First-principles data

r2SCAN+rVV10 predicts that the reaction benzotriazole → C6H4N3* + H* (by N-H scission) on bare Mo(110) (1.12 nm² cell) has a N-H distance at the transition state (a bond that the reaction breaks) of 1.38 Å and a lower bound on the transition state's imaginary frequency of 1477 cm-1.

r2SCAN+rVV10 predicts that the reaction FC6H4NH2 → C6H5FN* + H* (by N-H scission) on bare W(110) (1.13 nm² cell) has a N-H distance at the transition state (a bond that the reaction breaks) of 1.39 Å, a lower bound on the transition state's imaginary frequency of 1388 cm-1 and a zero-point correction to the transition-state energy (relative to the separated reactants) of -0.28 eV.